DFT results

We ran DFT (r2SCAN) on an O atom (bonded to 2 Ga and 1 Zn; 3.45 Å from the defect) at an O vacancy holding two H (charge +2; as one H on metal and a hydroxyl; the missing O was bonded to 1 Ga and 2 Zn; nearest metals Ga at 1.8 Å, Zn at 2.5 Å, Zn at 2.8 Å, In at 3.1 Å and Ga at 3.7 Å) in amorphous InGaZnO4 of low density (4.75 g/cm³) (remark: such values missed their lab check; a learned potential made the glass) and found that its C_Q(¹⁷O) is 5.21 MHz and its EFG asymmetry parameter η is 0.53.